Simulation summary

- germanium dangling bond with two Si back-bonds and one Ge back-bond near the SiO₂/Si₀.₂₅Ge₀.₇₅(001) interface, Si₀.₂₅Ge₀.₇₅ relaxed, 0.9 angstroms inside the Si₀.₂₅Ge₀.₇₅ from interface 1: DFT (r2SCAN) (remark: one site in one model; the same calculation in HSE06 failed its lab check on Si and SiC) transition level above valence band of Si0.25Ge0.75 (0/-1) 0.01 eV